Calculated properties

According to GGA-PBEsol, Ca4NiPt3Ga2 [Cm] has a calculated band gap of 0.00 eV. Experimentally, HfO2 (phase not stated) has a band gap of 5.8 eV (approximate). According to DFT-LDA, t-HfO2 has a calculated band gap of 4.51 eV. At the HSE level, Cu4As [I4/m] (uniaxial strain ε = -2.4% along [110]) shows a calculated band gap of 0.00 eV. At the HSE level, CaLaAsSe [R3m] shows a calculated band gap of 1.33 eV. According to HSE, Na3Ag3Sb2 [R-3m] (-1% uniaxial strain along [0001]) has a calculated band gap of 0.76 eV. According to HSE, Sc3GaAl2N6 [P3m1] has a calculated band gap of 4.33 eV. At the GGA-PBEsol level, MgPb2S2Se [Immm] shows a calculated band gap of 0.37 eV. At the HSE level, Ba3CaSn2Bi2 [Fmmm] shows a calculated band gap of 0.00 eV. At the DFT-LDA level, Rb2NaInI4 [P2/m] shows a calculated band gap of 2.63 eV. At the N12-SX level, Cu2GaScS4 [I-42m] (using the Cu2GaAlS4 cell parameters) shows a calculated band gap of 2.27 eV. According to evGW@r2SCAN, Hg2Mg4SeTe5 [P3m1] (uniaxial strain ε = +1.6% along [11-20]) has a calculated band gap of 0.82 eV. According to r2SCANh, cubic perovskite BaSiO3 [Pm-3m] has a calculated band gap of 3.28 eV. According to rev-vdW-DF2, Sr2ScNbO6 [Fm-3m] has a calculated band gap of 2.83 eV. According to HSE, MgYAuCu [F-43m] has a calculated band gap of 0.00 eV. According to HSE, In4NP2As [P3m1] (using the In4NP2Sb cell parameters) has a calculated band gap of 0.00 eV. According to HSE06+D3, Ca2In2S5 [P-3m1] ((0001) plane strained biaxially by +1.6%, remaining dimensions unchanged) has a calculated band gap of 1.57 eV. At the HSE level, Na2RbRhCl6 [R3] shows a calculated band gap of 3.63 eV. According to WC, AgGaI4 [I-4] has a calculated band gap of 2.17 eV. According to HSE12s+SOC, InNbO4 [P2/c] has a calculated band gap of 5.24 eV. According to HSE, Ca2ScTaO6 [Fm-3m] has a calculated band gap of 4.76 eV. At the r²SCAN level, LaNiGe3 [Fmm2] shows a calculated band gap of 0.00 eV. According to r²SCAN, Ca4ZnCdAs4 [Cm] has a calculated band gap of 1.31 eV. At the GGA-PBEsol level, D022 VNi3 [I4/mmm] (uniaxial strain ε = -0.8% along [001]) shows a calculated band gap of 0.00 eV. According to MN12-SX, HgZnSe2 [Cm] has a calculated band gap of 0.83 eV.